## zincblende InP, Cd–S defect pair (CdIn–SP), charge 0, atom: S with 3 In at 2.60 Å and 1 Cd at 2.70 Å, part of the defect
r2SCAN ΔSCF results
remark: such values missed their lab check, which had only other elements; one k-point can split like atoms by about 0.3 eV
S 2p binding energy minus that of sulfur substituting for phosphorus in charge state +1: -0.42 eV
S 2p initial-state CLS vs. S_P (q = +1): -0.46 eV
S 2p XPS shift due to final-state effects (referenced to sulfur substituting for phosphorus in the +1 charge state): 0.04 eV

## beta-Ga2O3 (C2/m, #12), S–Ga defect pair (S_O–Ga_i), charge +3, on the Ga site with 4 O at 1.84 to 1.87 Å and the O site with 3 Ga at 1.84 to 1.94 Å, atom: S with 4 Ga at 2.22 to 2.59 Å and 4 O at 2.85 to 2.87 Å, part of the defect
PBEsol ΔSCF on r2SCAN geometries results
remark: such values missed their lab check, which had only other elements
S 2p binding energy minus that of sulfur substituting for oxygen in charge state 0: 0.99 eV